{"formula": "Zn3Mn2Ta4O16", "sg": "P1", "xc": "r²SCAN+U", "avg. Bader charge (Zn) [e]": 1.38, "avg. Bader charge (Mn) [e]": 1.89, "avg. Bader charge (Ta) [e]": 3.01, "avg. Bader charge (O) [e]": -1.25}
{"formula": "Ag2InPaI8", "sg": "P-1", "xc": "r²SCAN+rVV10", "avg. Bader charge (Ag) [e]": 0.35, "avg. Bader charge (In) [e]": 0.69, "avg. Bader charge (Pa) [e]": 2.11, "avg. Bader charge (I) [e]": -0.44}